First-principles data

With r2SCAN+rVV10, we obtain for R-3m Cs2O(0001) on Fm-3m Rb2PbCl6(111) a work of separation of 0.74 J/m², a shortest nearest-neighbour distance across the interface of 3.38 angstrom and an interface dipole barrier of -4.25 eV. In experiments on Au on SiO2, the work of adhesion is 0.246 J/m² (1373 K, liquid metal, in high vacuum, sessile drop). With r2SCAN+rVV10, we obtain for SiO2 (0001) (quartz type) with an Au (111) overlayer (remark: this method failed a lab check: a work of adhesion's change between two substrates) a work of separation of 0.35 J/m², a Wad (capped at 2γ_metal) of 0.35 J/m² and a θc of 136 deg. With r2SCAN+rVV10 with HSE06 band edges, we obtain for rock-salt PaN (100) on tetragonal SrWO4 (001) (remark: this method failed a lab check: a barrier's change between two metals on one substrate) an n-SBH of 0.58 eV and a p-SBH of 5.37 eV. With r2SCAN+rVV10, we obtain for tetragonal PbTiO3 (100) covered by tetragonal LaOCl (001) a work of separation of 0.63 J/m², a shortest nearest-neighbour distance across the interface of 2.64 angstrom and an interface dipole barrier of -0.69 eV.